Simulation summary

CuZnP2O7 (P-1), at 600 K by r2SCAN meta-GGA -> upper cut-off frequency enclosing 50% of the integrated spectral thermal conductivity κ(ω) for 100 nm grains 70 cm^-1, upper cut-off frequency enclosing 90% of the integrated spectral thermal conductivity κ(ω) for 100 nm grains 287 cm^-1
Sc3AsTe3 (P6_3/m) by r2SCAN+rVV10 -> NN Sc–As separation 2.80 Å, NN Sc–Te separation 2.87 Å